[binary-encounter-Bethe (BEB) theory on Hartree-Fock orbitals with an ωB97M-V threshold] gaseous W(CO)4(CNMe), name: tetracarbonyl(methyl isocyanide)tungsten (remark: not checked against measurements; its ionization threshold is unsure; Hartree-Fock's electronic state may differ from DFT's): σ_ion (total, electron impact, 50 eV) = 20.8 Å², σ_ion (total, electron impact, 70 eV) = 22.5 Å², σ_ion (total, electron impact, 100 eV) = 22.4 Å², σ_ion (total, electron impact, 200 eV) = 18.5 Å², σ_ion (total, electron impact, 500 eV) = 11.3 Å², σ_ion (total, electron impact, 1000 eV) = 6.93 Å²
[binary-encounter-Bethe (BEB) theory on Hartree-Fock orbitals with an ωB97M-V threshold] gaseous Nb(NtBu)H, name: (tert-butylimido)hydridoniobium (remark: not checked against measurements; Hartree-Fock's electronic state may differ from DFT's): σ_ion (total, electron impact, 50 eV) = 18.0 Å², σ_ion (total, electron impact, 70 eV) = 18.8 Å², σ_ion (total, electron impact, 100 eV) = 18.1 Å², σ_ion (total, electron impact, 200 eV) = 14.2 Å², σ_ion (total, electron impact, 500 eV) = 8.27 Å², σ_ion (total, electron impact, 1000 eV) = 5.00 Å²
[binary-encounter-Bethe (BEB) theory on Hartree-Fock orbitals with an ωB97M-V threshold] gaseous SnMe2Br, name: bromodimethyltin (remark: not checked against measurements): σ_ion (total, electron impact, 50 eV) = 13.8 Å², σ_ion (total, electron impact, 70 eV) = 14.0 Å², σ_ion (total, electron impact, 100 eV) = 13.2 Å², σ_ion (total, electron impact, 200 eV) = 9.90 Å², σ_ion (total, electron impact, 500 eV) = 5.57 Å², σ_ion (total, electron impact, 1000 eV) = 3.31 Å²
[binary-encounter-Bethe (BEB) theory on Hartree-Fock orbitals with an ωB97M-V threshold] gaseous SiMe2(NHSiMe3), name: dimethyl(trimethylsilylamido)silicon (remark: not checked against measurements): σ_ion (total, electron impact, 50 eV) = 22.1 Å², σ_ion (total, electron impact, 70 eV) = 23.2 Å², σ_ion (total, electron impact, 100 eV) = 22.3 Å², σ_ion (total, electron impact, 200 eV) = 17.3 Å², σ_ion (total, electron impact, 500 eV) = 9.98 Å², σ_ion (total, electron impact, 1000 eV) = 6.00 Å²
[binary-encounter-Bethe (BEB) theory on Hartree-Fock orbitals with an ωB97M-V threshold] gaseous SiF(NH3), name: amminefluorosilicon (remark: not checked against measurements): σ_ion (total, electron impact, 50 eV) = 7.73 Å², σ_ion (total, electron impact, 70 eV) = 7.93 Å², σ_ion (total, electron impact, 100 eV) = 7.60 Å², σ_ion (total, electron impact, 200 eV) = 5.98 Å², σ_ion (total, electron impact, 500 eV) = 3.53 Å², σ_ion (total, electron impact, 1000 eV) = 2.15 Å²
[binary-encounter-Bethe (BEB) theory on Hartree-Fock orbitals with an ωB97M-V threshold] gaseous Si(SiH3), name: (silyl)silicon (remark: not checked against measurements): σ_ion (total, electron impact, 50 eV) = 8.96 Å², σ_ion (total, electron impact, 70 eV) = 8.67 Å², σ_ion (total, electron impact, 100 eV) = 7.82 Å², σ_ion (total, electron impact, 200 eV) = 5.56 Å², σ_ion (total, electron impact, 500 eV) = 3.00 Å², σ_ion (total, electron impact, 1000 eV) = 1.76 Å²
[binary-encounter-Bethe (BEB) theory on Hartree-Fock orbitals with an ωB97M-V threshold] gaseous Nb(SH), name: (sulfanyl)niobium (remark: not checked against measurements; Hartree-Fock's electronic state may differ from DFT's): σ_ion (total, electron impact, 50 eV) = 10.6 Å², σ_ion (total, electron impact, 70 eV) = 10.4 Å², σ_ion (total, electron impact, 100 eV) = 9.68 Å², σ_ion (total, electron impact, 200 eV) = 7.23 Å², σ_ion (total, electron impact, 500 eV) = 4.07 Å², σ_ion (total, electron impact, 1000 eV) = 2.43 Å²
[binary-encounter-Bethe (BEB) theory on Hartree-Fock orbitals with an ωB97M-V threshold] gaseous GaMePh, name: methyl(phenyl)gallium (remark: not checked against measurements): σ_ion (total, electron impact, 50 eV) = 17.8 Å², σ_ion (total, electron impact, 70 eV) = 18.7 Å², σ_ion (total, electron impact, 100 eV) = 18.1 Å², σ_ion (total, electron impact, 200 eV) = 14.4 Å², σ_ion (total, electron impact, 500 eV) = 8.58 Å², σ_ion (total, electron impact, 1000 eV) = 5.28 Å²
[binary-encounter-Bethe (BEB) theory on Hartree-Fock orbitals with an ωB97M-V threshold] gaseous BCl2(PH3), name: dichloro(phosphine)boron (remark: not checked against measurements): σ_ion (total, electron impact, 50 eV) = 12.7 Å², σ_ion (total, electron impact, 70 eV) = 13.0 Å², σ_ion (total, electron impact, 100 eV) = 12.3 Å², σ_ion (total, electron impact, 200 eV) = 9.35 Å², σ_ion (total, electron impact, 500 eV) = 5.29 Å², σ_ion (total, electron impact, 1000 eV) = 3.16 Å²
[binary-encounter-Bethe (BEB) theory on Hartree-Fock orbitals with an ωB97M-V threshold] gaseous Zr(NH2)2(NMe2), name: diamido(dimethylamido)zirconium (remark: not checked against measurements; Hartree-Fock's electronic state may differ from DFT's): σ_ion (total, electron impact, 50 eV) = 17.2 Å², σ_ion (total, electron impact, 70 eV) = 18.1 Å², σ_ion (total, electron impact, 100 eV) = 17.6 Å², σ_ion (total, electron impact, 200 eV) = 14.0 Å², σ_ion (total, electron impact, 500 eV) = 8.22 Å², σ_ion (total, electron impact, 1000 eV) = 4.99 Å²
[binary-encounter-Bethe (BEB) theory on Hartree-Fock orbitals with an ωB97M-V threshold] gaseous Zr(NMe2)(OH)2, name: (dimethylamido)dihydroxozirconium (remark: not checked against measurements; Hartree-Fock's electronic state may differ from DFT's): σ_ion (total, electron impact, 50 eV) = 15.0 Å², σ_ion (total, electron impact, 70 eV) = 16.1 Å², σ_ion (total, electron impact, 100 eV) = 15.9 Å², σ_ion (total, electron impact, 200 eV) = 12.9 Å², σ_ion (total, electron impact, 500 eV) = 7.71 Å², σ_ion (total, electron impact, 1000 eV) = 4.71 Å²
[binary-encounter-Bethe (BEB) theory on Hartree-Fock orbitals with an ωB97M-V threshold] gaseous W(C6H6)(CO)2, name: (benzene)dicarbonyltungsten (remark: not checked against measurements; Hartree-Fock's electronic state may differ from DFT's): σ_ion (total, electron impact, 50 eV) = 23.2 Å², σ_ion (total, electron impact, 70 eV) = 24.5 Å², σ_ion (total, electron impact, 100 eV) = 23.9 Å², σ_ion (total, electron impact, 200 eV) = 19.2 Å², σ_ion (total, electron impact, 500 eV) = 11.4 Å², σ_ion (total, electron impact, 1000 eV) = 6.93 Å²